Task: estimate the PET-OMat-S (machine-learned potential) result for the (100) surface of VTiO4 (Cmmm) (13.0 Å film).
Answer: surface energy 0.3 J/m²